W33C46 (P321, no. 150)
functional: r²SCAN
formation energy: 0.0 eV per atom